DFT results

We ran AM05 on a (001) slab of K2NiF4-type VSr2O4 (film 18.8 angstroms in thickness) and found that its DOS within ~0.2 eV of EF is 0.344 states/eV per atom, its spin polarisation in the vicinity of the Fermi level is 81.48 % and its largest atomic spin magnetic moment is 0.707 Bohr magnetons.

When a (100) slab of PdTiSi2 (Pmn2_1) (film 7.8 angstroms in thickness) is calculated with rSCAN, the DOS within ~0.2 eV of EF is 0.504 states/eV per atom.

When a sheet of TaAsCl (R3m) (1 layer) is calculated with PBE, the DOS within ~0.2 eV of EF is 0.491 states/eV per atom.

When a (11-20) slab of CuNi (P-6m2) (film 4.9 angstroms in thickness) is calculated with PBEsol, the DOS within ~0.2 eV of EF is 1.190 states/eV per atom, the spin polarisation in the vicinity of the Fermi level is -55.42 % and the largest atomic spin magnetic moment is 0.430 Bohr magnetons.

When a (010) slab of Sn2Nb (Fddd) (film 9.8 angstroms in thickness) is calculated with r²SCAN, the DOS within ~0.2 eV of EF is 0.622 states/eV per atom.

When a (100) slab of Ni4As3Bi (Imm2) (film 5.5 angstroms in thickness) is calculated with r²SCAN, the DOS within ~0.2 eV of EF is 0.435 states/eV per atom.

We ran PBE on a (001) slab of TiZr2N3 (I4/mmm) (film 13.5 angstroms in thickness) and found that its DOS within ~0.2 eV of EF is 0.373 states/eV per atom.

When a (010) slab of Ba2Si3Ge (Imm2) (film 9.4 angstroms in thickness) is calculated with PBE+D3, the DOS within ~0.2 eV of EF is 0.396 states/eV per atom.

We ran LDA on Fe2SSe (P4mm) and found that its DOS within ~0.2 eV of EF is 0.637 states/eV per atom and its mean Fermi velocity ⟨vF⟩ is 2.758 10⁵ m/s.

When a two-dimensional structure of SnHfSe2Te2 (Pm) (2-layer-thick film) is calculated with r2SCAN+D3(BJ), the DOS within ~0.2 eV of EF is 0.173 states/eV per atom.

When a sheet of BiTaSe4 (P2/m) (1 layer) is calculated with PBE+D3(BJ), the DOS within ~0.2 eV of EF is 0.180 states/eV per atom.

We ran vdW-DF-cx on a (110) slab of CsCl-type RuTi (film 8.6 angstroms in thickness) and found that its DOS within ~0.2 eV of EF is 0.715 states/eV per atom.

When Pt2GeSi (Pmc2_1) is calculated with LDA, the DOS within ~0.2 eV of EF is 0.245 states/eV per atom.

When a (11-20) slab of ScP (P6_3/mmc) (film 5.5 angstroms in thickness) is calculated with PBEsol, the DOS within ~0.2 eV of EF is 0.370 states/eV per atom.

When a (11-20) slab of AgCo (R-3m) (film 9.5 angstroms in thickness) is calculated with PBE, the DOS within ~0.2 eV of EF is 1.096 states/eV per atom, the spin polarisation in the vicinity of the Fermi level is -69.47 % and the largest atomic spin magnetic moment is 1.877 Bohr magnetons.

We ran PBE on a (110) slab of Ni2Fe3 (slab thickness ca. 8 Å, Miller indices {321} in the underlying cubic lattice, Ru substitution at the outermost Fe positions) and found that its DOS within ~0.2 eV of EF is 1.096 states/eV per atom, its spin polarisation in the vicinity of the Fermi level is -29.70 % and its largest atomic spin magnetic moment is 2.691 Bohr magnetons.